| compound | case | method | remark | energy of mixing from InSbTe3 and GaSbTe3 as such sheets [meV/atom] |
|---|---|---|---|---|
| InGa2Sb3Te9 | two-dimensional crystal | PET-OMat-S (machine-learned potential) | doubtful: the cell and its end members may not have kept one structure | 0.679 |